Calculated properties

the reaction Ir(cyclo[CCH2CH2CHCHCH2CH2CH])(MeCp)* → Ir(MeCp)* + cyclo[CCH2CH2CHCHCH2CH2CH]* on Ir(211) | harmonic transition-state theory on r2SCAN+rVV10//rev-vdW-DF2 (remark: the same calculation in rev-vdW-DF2 missed its lab check on barriers; an adsorbate's ring lies on the surface, and has nearly left its metal) | log10 of the forward rate constant in s⁻¹ (200 °C) 12.3 | log10 of the forward rate constant in s⁻¹ (300 °C) 12.3 | log10 of the forward rate constant in s⁻¹ (400 °C) 12.4